Simulation summary

m-HfO2, strontium at the hafnium position adjacent to tantalum at the hafnium position (Sr_{Hf}–Ta_{Hf}), charge 0, spin 1/2, about C1 symmetry, nucleus: Hf with 7 O at 2.02 to 2.46 Å, 2.03 Å from the atom with the most spin
functional: DD-PBE0 on HSE06 geometries
remark: the isotropic part lacks core polarization
isotropic component of the ¹⁷⁷Hf hyperfine tensor: -23.0 MHz
axial part (A∥ − A_iso)/2 of the ¹⁷⁷Hf hyperfine tensor: -0.88 MHz